Relaxed structures from a DFT study of the etch step (*O)3SiCl + HCl(g) + H2O(g) → (*O)2SiCl2 + *OH + H2O(g) (HCl breaking the Si-O back bond, with H2O as the proton's relay) on α-cristobalite SiO2(101) with 4.9 Cl per nm²

They can include metastable forms, forms that only their symmetry keeps from distorting, and reference structures, such as a clean host or a free molecule. Many lattices were held, and may come from another functional. Learned potentials proposed many of the starting structures, and made any amorphous part.

A slab (9 Cl, 11 H, 57 O and 32 Si atoms), relaxed in r2SCAN+rVV10 with the first 40 atoms held:
109
Lattice="12.8567 0 0 -2.0524 12.6918 0 0 0 25" pbc="T T F"
H 7.08 2.814 6
H 3.353 5.987 6
H -0.375 9.16 6
H 8.755 12.333 6
H 1.73 0.184 6.474
H 10.859 3.357 6.474
H 7.132 6.53 6.474
H 3.405 9.703 6.474
O 5.86 1.102 7.332
O 2.133 4.275 7.332
O 11.262 7.448 7.332
O 7.535 10.621 7.332
Si 6.589 2.542 7.355
Si 2.862 5.715 7.355
Si -0.866 8.888 7.355
Si 8.264 12.061 7.355
Si 2.254 0.295 7.843
O 9.267 0.518 7.774
Si 11.383 3.467 7.843
O 5.539 3.691 7.774
Si 7.656 6.64 7.843
O 1.812 6.864 7.774
Si 3.929 9.813 7.843
O 10.941 10.037 7.774
O 0 2.816 7.898
O 9.129 5.989 7.898
O 5.402 9.162 7.898
O 1.675 12.335 7.898
Si 5.232 0.017 8.345
O 2.383 1.84 8.29
Si 1.505 3.19 8.345
O 11.512 5.013 8.29
Si 10.634 6.363 8.345
O 7.785 8.186 8.29
Si 6.907 9.536 8.345
O 4.058 11.358 8.29
O 7.806 2.577 8.414
O 4.078 5.75 8.414
O 0.351 8.923 8.414
O 9.481 12.096 8.414
Si 9.102 1.719 8.843
Si 5.378 4.891 8.847
Si 1.649 8.065 8.841
Si 10.779 11.238 8.842
O 10.409 2.671 8.869
O 6.68 5.849 8.866
O 2.953 9.021 8.867
O -0.774 12.194 8.868
O 5.264 0.647 9.835
O 1.531 3.825 9.83
O 10.672 7.004 9.831
O 6.951 10.159 9.835
O 8.889 1.12 10.33
O 5.193 4.284 10.329
O 1.447 7.462 10.321
O 10.579 10.631 10.322
Si 1.032 3.572 11.343
O 9.432 5.289 11.336
Si 10.164 6.729 11.338
Si 6.448 9.916 11.346
Si 4.77 0.403 11.352
O 0.307 2.129 11.386
O 5.695 8.492 11.409
O 1.985 11.658 11.404
O 5.423 11.097 11.743
O 11.038 0.618 11.782
Si 9.569 1.288 11.784
O 3.735 1.562 11.781
O 7.315 3.797 11.841
Si 5.841 4.456 11.804
O -0.014 4.722 11.77
O 3.583 6.963 11.795
Si 2.111 7.627 11.785
O 9.119 7.881 11.778
O -0.136 10.139 11.797
Si -1.612 10.794 11.786
O 9.714 2.837 12.203
O 5.994 6.019 12.184
O 2.268 9.185 12.185
O -1.469 12.351 12.189
Si 12.524 0.978 12.311
Si 8.811 4.171 12.321
Si 5.065 7.325 12.325
Si 1.349 10.5 12.324
O 6.029 0.467 12.365
O 2.284 3.648 12.354
O 11.403 6.792 12.373
O 7.696 9.981 12.37
Si 3.558 2.781 12.834
O 4.867 3.718 12.85
Si -0.161 5.938 12.829
O 1.151 6.874 12.834
Si 8.975 9.104 12.827
O 10.295 10.028 12.838
Si 5.252 12.289 12.82
O 8.641 0.516 12.869
Cl 12.424 1.575 14.237
Cl 8.846 4.859 14.212
Cl 4.986 7.901 14.259
Cl 1.28 11.094 14.253
Cl 3.218 2.091 14.691
Cl -0.397 5.251 14.706
Cl 8.694 8.437 14.707
Cl 4.998 11.516 14.665
H 9.36 0.763 14.917
Cl 6.603 2.384 15.439
H 7.829 1.943 15.672
O 9.347 1.201 15.78
H 9.263 0.483 16.417

A slab (9 Cl, 11 H, 57 O and 32 Si atoms), relaxed in r2SCAN+rVV10 with the first 40 atoms held:
109
Lattice="12.8567 0 0 -2.0524 12.6918 0 0 0 25" pbc="T T F"
H 7.08 2.814 6
H 3.353 5.987 6
H -0.375 9.16 6
H 8.755 12.333 6
H 1.73 0.184 6.474
H 10.859 3.357 6.474
H 7.132 6.53 6.474
H 3.405 9.703 6.474
O 5.86 1.102 7.332
O 2.133 4.275 7.332
O 11.262 7.448 7.332
O 7.535 10.621 7.332
Si 6.589 2.542 7.355
Si 2.862 5.715 7.355
Si -0.866 8.888 7.355
Si 8.264 12.061 7.355
Si 2.254 0.295 7.843
O 9.267 0.518 7.774
Si 11.383 3.467 7.843
O 5.539 3.691 7.774
Si 7.656 6.64 7.843
O 1.812 6.864 7.774
Si 3.929 9.813 7.843
O 10.941 10.037 7.774
O 0 2.816 7.898
O 9.129 5.989 7.898
O 5.402 9.162 7.898
O 1.675 12.335 7.898
Si 5.232 0.017 8.345
O 2.383 1.84 8.29
Si 1.505 3.19 8.345
O 11.512 5.013 8.29
Si 10.634 6.363 8.345
O 7.785 8.186 8.29
Si 6.907 9.536 8.345
O 4.058 11.358 8.29
O 7.806 2.577 8.414
O 4.078 5.75 8.414
O 0.351 8.923 8.414
O 9.481 12.096 8.414
Si 9.109 1.722 8.836
O 10.388 2.703 8.849
Si 5.376 4.889 8.841
Si 1.649 8.062 8.85
Si 10.769 11.237 8.833
O 6.677 5.85 8.864
O 2.95 9.025 8.869
O -0.778 12.19 8.873
O 1.575 3.862 9.814
O 6.931 10.184 9.846
O 5.269 0.602 9.854
O 10.669 6.945 9.853
O 9.024 1.105 10.32
O 5.212 4.249 10.316
O 1.472 7.449 10.335
O 10.478 10.609 10.285
O 11.593 1.347 11.164
Si 4.871 0.38 11.401
Si 1.419 3.564 11.386
O 9.84 4.975 11.41
Si 10.346 6.508 11.374
O 5.738 8.527 11.422
Si 6.584 9.901 11.403
O -0.103 10.184 11.481
Si 10.024 1.2 11.589
O 1.174 1.979 11.577
O 7.51 3.836 11.559
O 2.046 11.666 11.564
Si 6.032 4.455 11.699
O 3.672 7.013 11.744
Si -1.623 10.69 11.703
Si 2.169 7.594 11.791
O 3.942 1.603 11.871
O 0.211 4.463 11.975
O 6.121 6.029 12.022
O 9.214 7.497 11.961
Si -0.012 1.064 12.141
O 5.669 11.051 12.064
O 2.76 3.912 12.215
O 2.184 9.145 12.247
O -1.617 12.221 12.219
Si 8.937 3.97 12.3
O 11.664 6.664 12.287
Si 5.166 7.298 12.274
O 7.901 9.722 12.309
Si 1.264 10.465 12.291
O 6.175 0.383 12.354
O 9.632 2.534 12.421
O 7.856 12.507 12.365
O 10.501 9.697 12.732
Si 3.855 2.893 12.836
Si 9.135 8.852 12.837
O 5.262 3.674 12.886
Si 0.024 5.794 12.883
O 1.344 6.712 12.857
Si 4.994 11.995 13.176
H 8.251 12.27 13.235
Cl 12.434 1.681 14.049
Cl 8.694 4.717 14.167
Cl 0.692 10.938 14.185
Cl 5.165 7.65 14.267
Cl 3.899 10.799 14.388
Cl 8.09 0.399 14.533
O 9.024 11.61 14.588
Cl 3.341 2.333 14.704
Cl -0.358 5.279 14.794
Cl 8.847 8.366 14.787
H 9.496 12.257 15.122
H 8.61 10.986 15.194

A slab (9 Cl, 11 H, 57 O and 32 Si atoms), relaxed in r2SCAN+rVV10 with the first 40 atoms held:
109
Lattice="12.8567 0 0 -2.0524 12.6918 0 0 0 25" pbc="T T F"
H 7.08 2.814 6
H 3.353 5.987 6
H -0.375 9.16 6
H 8.755 12.333 6
H 1.73 0.184 6.474
H 10.859 3.357 6.474
H 7.132 6.53 6.474
H 3.405 9.703 6.474
O 5.86 1.102 7.332
O 2.133 4.275 7.332
O 11.262 7.448 7.332
O 7.535 10.621 7.332
Si 6.589 2.542 7.355
Si 2.862 5.715 7.355
Si -0.866 8.888 7.355
Si 8.264 12.061 7.355
Si 2.254 0.295 7.843
O 9.267 0.518 7.774
Si 11.383 3.467 7.843
O 5.539 3.691 7.774
Si 7.656 6.64 7.843
O 1.812 6.864 7.774
Si 3.929 9.813 7.843
O 10.941 10.037 7.774
O 0 2.816 7.898
O 9.129 5.989 7.898
O 5.402 9.162 7.898
O 1.675 12.335 7.898
Si 5.232 0.017 8.345
O 2.383 1.84 8.29
Si 1.505 3.19 8.345
O 11.512 5.013 8.29
Si 10.634 6.363 8.345
O 7.785 8.186 8.29
Si 6.907 9.536 8.345
O 4.058 11.358 8.29
O 7.806 2.577 8.414
O 4.078 5.75 8.414
O 0.351 8.923 8.414
O 9.481 12.096 8.414
Si 9.104 1.719 8.844
Si 5.376 4.891 8.842
Si 1.649 8.065 8.843
Si 10.779 11.238 8.843
O 10.409 2.674 8.867
O 6.68 5.847 8.869
O 2.954 9.02 8.867
O -0.774 12.194 8.867
O 5.272 0.647 9.834
O 1.54 3.823 9.833
O 10.671 7.001 9.831
O 6.939 10.167 9.834
O 8.905 1.119 10.326
O 5.174 4.282 10.325
O 1.449 7.457 10.323
O 10.58 10.631 10.323
Si 4.78 0.38 11.346
Si 1.057 3.567 11.349
Si 10.18 6.729 11.345
Si 6.448 9.902 11.348
O 0.351 2.118 11.404
O 9.468 5.28 11.364
O 5.72 8.461 11.382
O 1.988 11.64 11.382
O 11.064 0.625 11.773
Si 9.583 1.271 11.788
O 3.739 1.539 11.778
O 7.334 3.791 11.782
Si 5.862 4.447 11.777
O 0.011 4.711 11.789
O 3.593 6.955 11.785
Si 2.119 7.618 11.785
O 9.129 7.871 11.787
O -0.133 10.126 11.788
Si -1.609 10.786 11.787
O 5.397 11.046 11.786
O 9.723 2.823 12.207
O 5.992 5.998 12.193
O 2.273 9.175 12.186
O -1.455 12.341 12.195
Si 12.543 0.972 12.321
O 2.328 3.653 12.349
Si 8.82 4.151 12.316
Si 5.075 7.319 12.315
Si 1.35 10.489 12.311
O 6.029 0.446 12.368
O 11.433 6.801 12.36
O 7.702 9.967 12.362
O 8.652 0.477 12.831
Si 3.587 2.766 12.815
Si -0.148 5.935 12.838
O 1.174 6.858 12.844
Si 8.979 9.097 12.835
O 10.302 10.018 12.837
Si 5.263 12.276 12.831
O 4.934 3.663 12.853
Cl 12.454 1.574 14.245
Cl 8.748 4.808 14.218
Cl 5.001 7.922 14.239
Cl 1.281 11.1 14.236
H 6.147 2.823 14.489
Cl 3.302 2.094 14.699
Cl -0.428 5.256 14.709
Cl 8.7 8.43 14.71
Cl 4.978 11.578 14.705
O 6.781 2.209 14.884
H 6.24 1.476 15.204
H 7.465 2.91 16.344
Cl 7.895 3.399 17.483

A slab (9 Cl, 11 H, 57 O and 32 Si atoms), relaxed in r2SCAN+rVV10 with the first 40 atoms held:
109
Lattice="12.8567 0 0 -2.0524 12.6918 0 0 0 25" pbc="T T F"
H 7.08 2.814 6
H 3.353 5.987 6
H -0.375 9.16 6
H 8.755 12.333 6
H 1.73 0.184 6.474
H 10.859 3.357 6.474
H 7.132 6.53 6.474
H 3.405 9.703 6.474
O 5.86 1.102 7.332
O 2.133 4.275 7.332
O 11.262 7.448 7.332
O 7.535 10.621 7.332
Si 6.589 2.542 7.355
Si 2.862 5.715 7.355
Si -0.866 8.888 7.355
Si 8.264 12.061 7.355
Si 2.254 0.295 7.843
O 9.267 0.518 7.774
Si 11.383 3.467 7.843
O 5.539 3.691 7.774
Si 7.656 6.64 7.843
O 1.812 6.864 7.774
Si 3.929 9.813 7.843
O 10.941 10.037 7.774
O 0 2.816 7.898
O 9.129 5.989 7.898
O 5.402 9.162 7.898
O 1.675 12.335 7.898
Si 5.232 0.017 8.345
O 2.383 1.84 8.29
Si 1.505 3.19 8.345
O 11.512 5.013 8.29
Si 10.634 6.363 8.345
O 7.785 8.186 8.29
Si 6.907 9.536 8.345
O 4.058 11.358 8.29
O 7.806 2.577 8.414
O 4.078 5.75 8.414
O 0.351 8.923 8.414
O 9.481 12.096 8.414
Si 9.104 1.718 8.846
Si 5.376 4.893 8.839
Si 1.649 8.065 8.843
Si 10.778 11.238 8.843
O 10.408 2.676 8.867
O 6.681 5.847 8.868
O 2.953 9.02 8.867
O -0.774 12.193 8.867
O 5.266 0.648 9.834
O 1.547 3.82 9.835
O 10.664 6.993 9.834
O 6.94 10.167 9.833
O 8.908 1.118 10.329
O 5.174 4.283 10.319
O 1.449 7.458 10.322
O 10.577 10.628 10.321
Si 4.774 0.385 11.347
Si 1.041 3.562 11.346
Si 6.443 9.917 11.348
O 0.317 2.123 11.38
O 9.451 5.295 11.396
Si 10.175 6.738 11.35
O 5.711 8.479 11.389
O 1.975 11.647 11.383
O 11.053 0.616 11.794
Si 9.575 1.267 11.797
O 3.736 1.549 11.777
O 7.318 3.789 11.792
Si 5.849 4.457 11.775
O 0.004 4.721 11.772
O 3.593 6.959 11.787
Si 2.119 7.621 11.785
O 9.128 7.887 11.784
O -0.138 10.124 11.788
Si -1.611 10.791 11.784
O 5.398 11.068 11.772
O 9.718 2.825 12.205
O 6.002 6.012 12.176
O 2.27 9.179 12.185
O -1.452 12.348 12.178
Si 12.539 0.974 12.317
Si 8.804 4.143 12.315
Si 5.076 7.325 12.313
Si 1.345 10.492 12.312
O 6.016 0.449 12.371
O 2.29 3.628 12.374
O 11.43 6.809 12.362
O 7.697 9.979 12.363
O 8.632 0.492 12.84
Si 3.582 2.774 12.816
O 4.895 3.709 12.843
Si -0.15 5.938 12.829
O 1.173 6.86 12.842
Si 8.974 9.112 12.833
O 10.297 10.033 12.84
Si 5.249 12.281 12.839
Cl 12.491 1.58 14.238
Cl 8.713 4.774 14.241
Cl 5.006 7.905 14.246
Cl 1.27 11.098 14.238
Cl 3.338 2.089 14.708
Cl -0.436 5.245 14.695
Cl 8.697 8.433 14.706
Cl 4.959 11.551 14.692
H 6.795 3.104 14.842
O 6.807 2.141 14.882
H 5.902 1.883 15.101
H 8.21 1.656 15.831
Cl 9.338 1.418 16.451

A slab (9 Cl, 11 H, 57 O and 32 Si atoms), relaxed in r2SCAN+rVV10 with the first 40 atoms held:
109
Lattice="12.8567 0 0 -2.0524 12.6918 0 0 0 25" pbc="T T F"
H 7.08 2.814 6
H 3.353 5.987 6
H -0.375 9.16 6
H 8.755 12.333 6
H 1.73 0.184 6.474
H 10.859 3.357 6.474
H 7.132 6.53 6.474
H 3.405 9.703 6.474
O 5.86 1.102 7.332
O 2.133 4.275 7.332
O 11.262 7.448 7.332
O 7.535 10.621 7.332
Si 6.589 2.542 7.355
Si 2.862 5.715 7.355
Si -0.866 8.888 7.355
Si 8.264 12.061 7.355
Si 2.254 0.295 7.843
O 9.267 0.518 7.774
Si 11.383 3.467 7.843
O 5.539 3.691 7.774
Si 7.656 6.64 7.843
O 1.812 6.864 7.774
Si 3.929 9.813 7.843
O 10.941 10.037 7.774
O 0 2.816 7.898
O 9.129 5.989 7.898
O 5.402 9.162 7.898
O 1.675 12.335 7.898
Si 5.232 0.017 8.345
O 2.383 1.84 8.29
Si 1.505 3.19 8.345
O 11.512 5.013 8.29
Si 10.634 6.363 8.345
O 7.785 8.186 8.29
Si 6.907 9.536 8.345
O 4.058 11.358 8.29
O 7.806 2.577 8.414
O 4.078 5.75 8.414
O 0.351 8.923 8.414
O 9.481 12.096 8.414
Si 9.102 1.719 8.843
Si 5.377 4.891 8.846
Si 1.65 8.066 8.842
Si 10.779 11.238 8.842
O 10.409 2.671 8.868
O 6.68 5.849 8.866
O 2.954 9.021 8.868
O -0.774 12.194 8.868
O 5.265 0.647 9.835
O 1.534 3.828 9.829
O 10.673 7.003 9.831
O 6.949 10.162 9.834
O 8.894 1.119 10.33
O 5.187 4.284 10.328
O 1.448 7.462 10.322
O 10.579 10.63 10.322
Si 1.035 3.578 11.341
Si 10.166 6.737 11.34
Si 6.45 9.92 11.347
Si 4.772 0.407 11.353
O 0.307 2.137 11.386
O 9.431 5.299 11.351
O 5.697 8.495 11.408
O 1.989 11.661 11.406
O 5.425 11.101 11.749
O 11.042 0.625 11.791
Si 9.573 1.296 11.784
O 3.735 1.565 11.778
O 7.313 3.796 11.827
Si 5.839 4.457 11.8
O -0.01 4.732 11.764
O 3.586 6.966 11.796
Si 2.113 7.629 11.786
O 9.124 7.893 11.775
O -0.133 10.142 11.794
Si -1.608 10.797 11.784
O 9.716 2.846 12.199
O 5.995 6.02 12.179
O 2.269 9.187 12.183
O -1.463 12.357 12.177
Si 12.532 0.983 12.312
Si 8.804 4.173 12.322
Si 5.069 7.328 12.324
Si 1.35 10.502 12.324
O 6.031 0.473 12.366
O 2.287 3.653 12.352
O 11.407 6.801 12.371
O 7.699 9.988 12.369
Si 3.56 2.783 12.834
O 4.871 3.717 12.85
Si -0.16 5.943 12.828
O 1.154 6.877 12.838
Si 8.978 9.114 12.828
O 10.298 10.038 12.84
Si 5.253 12.296 12.822
O 8.638 0.531 12.869
Cl 12.456 1.574 14.239
Cl 8.804 4.838 14.221
Cl 4.996 7.91 14.257
Cl 1.283 11.093 14.254
Cl 3.221 2.09 14.689
Cl -0.413 5.243 14.697
Cl 8.699 8.441 14.705
Cl 5.007 11.55 14.678
H 9.273 0.897 14.822
O 9.345 1.387 15.654
Cl 6.53 2.425 15.679
H 7.792 2.032 15.752
H 9.463 0.714 16.333

A slab (9 Cl, 11 H, 57 O and 32 Si atoms), relaxed in r2SCAN+rVV10 with the first 40 atoms held:
109
Lattice="12.8567 0 0 -2.0524 12.6918 0 0 0 25" pbc="T T F"
H 7.08 2.814 6
H 3.353 5.987 6
H -0.375 9.16 6
H 8.755 12.333 6
H 1.73 0.184 6.474
H 10.859 3.357 6.474
H 7.132 6.53 6.474
H 3.405 9.703 6.474
O 5.86 1.102 7.332
O 2.133 4.275 7.332
O 11.262 7.448 7.332
O 7.535 10.621 7.332
Si 6.589 2.542 7.355
Si 2.862 5.715 7.355
Si -0.866 8.888 7.355
Si 8.264 12.061 7.355
Si 2.254 0.295 7.843
O 9.267 0.518 7.774
Si 11.383 3.467 7.843
O 5.539 3.691 7.774
Si 7.656 6.64 7.843
O 1.812 6.864 7.774
Si 3.929 9.813 7.843
O 10.941 10.037 7.774
O 0 2.816 7.898
O 9.129 5.989 7.898
O 5.402 9.162 7.898
O 1.675 12.335 7.898
Si 5.232 0.017 8.345
O 2.383 1.84 8.29
Si 1.505 3.19 8.345
O 11.512 5.013 8.29
Si 10.634 6.363 8.345
O 7.785 8.186 8.29
Si 6.907 9.536 8.345
O 4.058 11.358 8.29
O 7.806 2.577 8.414
O 4.078 5.75 8.414
O 0.351 8.923 8.414
O 9.481 12.096 8.414
Si 9.103 1.72 8.844
Si 5.378 4.891 8.845
Si 1.65 8.065 8.842
Si 10.779 11.237 8.841
O 10.409 2.672 8.868
O 6.68 5.849 8.866
O 2.954 9.02 8.868
O -0.775 12.194 8.868
O 5.267 0.643 9.838
O 1.535 3.823 9.831
O 10.671 7.004 9.832
O 6.944 10.16 9.834
O 8.896 1.134 10.334
O 5.189 4.281 10.325
O 1.445 7.458 10.321
O 10.575 10.623 10.317
Si 1.036 3.556 11.341
O 9.446 5.269 11.324
Si 10.165 6.718 11.337
Si 6.442 9.909 11.346
Si 4.771 0.384 11.353
O 0.309 2.113 11.373
O 5.7 8.477 11.399
O 1.981 11.639 11.382
O 11.034 0.619 11.797
Si 9.556 1.278 11.801
O 3.73 1.54 11.783
O 7.313 3.793 11.83
Si 5.835 4.449 11.8
O -0.017 4.701 11.772
O 3.584 6.953 11.789
Si 2.112 7.615 11.785
O 9.114 7.856 11.795
O -0.136 10.122 11.788
Si -1.613 10.774 11.78
O 5.412 11.077 11.756
O 9.706 2.827 12.246
O 5.992 6.009 12.187
O 2.264 9.171 12.192
O -1.472 12.333 12.182
Si 12.529 0.962 12.296
Si 8.805 4.165 12.311
Si 5.066 7.319 12.322
Si 1.347 10.49 12.315
O 6.017 0.437 12.377
O 2.279 3.624 12.36
O 11.406 6.776 12.371
O 7.699 9.969 12.359
Si 3.56 2.76 12.835
O 4.863 3.704 12.84
Si -0.16 5.921 12.825
O 1.155 6.851 12.831
Si 8.97 9.092 12.831
O 10.298 10.006 12.832
Si 5.247 12.269 12.842
O 8.628 0.499 12.861
Cl 12.483 1.563 14.234
Cl 8.831 4.908 14.193
Cl 1.276 11.1 14.238
Cl 4.986 7.903 14.252
Cl 3.238 2.082 14.699
Cl -0.407 5.228 14.702
Cl 8.686 8.453 14.718
Cl 5.013 11.497 14.684
Cl 6.645 2.327 15.305
H 9.975 2.715 15.304
H 9.886 1.189 15.368
H 7.933 2.149 15.572
O 9.571 1.992 15.799

A slab (9 Cl, 9 H, 56 O and 32 Si atoms), relaxed in r2SCAN+rVV10 with the first 40 atoms held:
106
Lattice="12.8567 0 0 -2.0524 12.6918 0 0 0 25" pbc="T T F"
H 7.08 2.814 6
H 3.353 5.987 6
H -0.375 9.16 6
H 8.755 12.333 6
H 1.73 0.184 6.474
H 10.859 3.357 6.474
H 7.132 6.53 6.474
H 3.405 9.703 6.474
O 5.86 1.102 7.332
O 2.133 4.275 7.332
O 11.262 7.448 7.332
O 7.535 10.621 7.332
Si 6.589 2.542 7.355
Si 2.862 5.715 7.355
Si -0.866 8.888 7.355
Si 8.264 12.061 7.355
Si 2.254 0.295 7.843
O 9.267 0.518 7.774
Si 11.383 3.467 7.843
O 5.539 3.691 7.774
Si 7.656 6.64 7.843
O 1.812 6.864 7.774
Si 3.929 9.813 7.843
O 10.941 10.037 7.774
O 0 2.816 7.898
O 9.129 5.989 7.898
O 5.402 9.162 7.898
O 1.675 12.335 7.898
Si 5.232 0.017 8.345
O 2.383 1.84 8.29
Si 1.505 3.19 8.345
O 11.512 5.013 8.29
Si 10.634 6.363 8.345
O 7.785 8.186 8.29
Si 6.907 9.536 8.345
O 4.058 11.358 8.29
O 7.806 2.577 8.414
O 4.078 5.75 8.414
O 0.351 8.923 8.414
O 9.481 12.096 8.414
Si 9.11 1.722 8.836
O 10.382 2.71 8.846
Si 5.376 4.891 8.838
Si 1.648 8.062 8.849
Si 10.768 11.236 8.835
O 6.677 5.851 8.862
O 2.95 9.024 8.868
O -0.777 12.187 8.872
O 1.565 3.866 9.811
O 10.674 6.962 9.847
O 5.277 0.604 9.855
O 6.932 10.163 9.852
O 9.055 1.104 10.328
O 5.217 4.256 10.313
O 1.471 7.452 10.335
O 10.468 10.604 10.285
O 11.637 1.423 11.112
Si 4.806 0.424 11.387
Si 1.412 3.631 11.395
O 9.827 5.047 11.437
Si 10.342 6.576 11.379
Si 6.569 9.951 11.414
O 5.64 8.641 11.527
O -0.146 10.143 11.521
O 1.929 11.738 11.525
Si 10.083 1.268 11.571
O 7.511 3.881 11.566
O 1.178 2.06 11.661
Si 6.036 4.511 11.687
Si -1.643 10.73 11.707
O 3.942 1.706 11.81
O 3.655 7.032 11.764
Si 2.163 7.64 11.788
O 0.215 4.562 11.949
O 6.129 6.1 11.947
O 9.227 7.598 11.939
O 5.748 11.225 11.986
O -1.55 12.279 12.135
Si -0.012 1.104 12.153
O 2.764 4.007 12.198
O 2.206 9.21 12.183
Si 8.935 4.021 12.31
O 11.652 6.74 12.301
Si 5.144 7.326 12.298
O 7.856 9.762 12.348
Si 1.235 10.494 12.275
O 6.064 0.378 12.406
O 9.64 2.583 12.401
O 8.117 12.602 12.437
Si 3.85 2.973 12.809
O 10.432 9.839 12.791
O 5.256 3.76 12.887
Si 0.016 5.869 12.889
O 1.321 6.81 12.882
Si 9.112 8.916 12.871
Si 4.957 12.004 13.141
H 7.751 12.574 13.328
Cl 12.381 1.591 14.071
Cl 8.683 4.731 14.188
Cl 0.752 10.959 14.191
Cl 5.16 7.523 14.311
Cl 4.003 10.69 14.329
Cl 8.092 0.419 14.483
Cl 3.337 2.362 14.659
Cl -0.363 5.303 14.783
Cl 8.853 8.399 14.801
